Q: What does DFT-PBEsol give for the neutral O vacancy (VO) in tetragonal Ba₂WAlO₆ (space group I4/mmm) (30-atom supercell)?
A: The electronic density of states near the Fermi level (within about 0.4 eV) is 0.464 states/eV per atom.